First-principles data

formula	symmetry	case	theory	remark	¹⁹⁹Hg principal hyperfine constant A1 (smallest in magnitude) [MHz]	Hg-199 hyperfine principal value with the intermediate modulus [MHz]	principal ¹⁹⁹Hg hyperfine coupling largest in magnitude [MHz]
4H-silicon carbide	#186	Hg_Si, 4H polytype, charge +1, spin 3/2, on the hexagonal site of Si, about C3v symmetry, nucleus: Hg with 4 C at 2.18 to 2.19 Å, part of the defect, 2.18 Å from the atom with the most spin	DFT-HSE06	the isotropic part lacks core polarization	-1128	-1131	-1131